Cu$_{4}$Al [#164] by vdW-DF3-opt1 => DOS within ~0.2 eV of E$_{F}$ 0.322 states/eV per atom